DFT results

With LDA, we obtain for a neutral F interstitial in LiYB4H16 [#111] (44-atom host supercell) a total spin moment per cell of 0.985 Bohr magnetons and a max. atomic spin moment m_s of 0.033 Bohr magnetons.

With vdW-DF, we obtain for the (001) TaNbC2 surface [#141] (8.9 Å thick) (remark: doubtful: it includes the strain energy of another functional's geometry) a surface formation energy of 1.49 J/m2.

With r2SCAN+SOC, we obtain for Zn on the Pd site in CaPd2Au4 [#139] (1 of 8 replaced) (remark: doubtful: it includes the strain energy of another functional's geometry) a ΔE_sub of -0.58 eV.

With r2SCAN+SOC, we obtain for a neutral vacant Ta site (next to 8 W) in Ta4W3Mo [#47] (32-atom host supercell) (remark: doubtful: the average over energy may be far from the value at the Fermi level itself, and can even change the other way) a N(E) within ~0.4 eV of E_F of 0.795 states/eV per atom.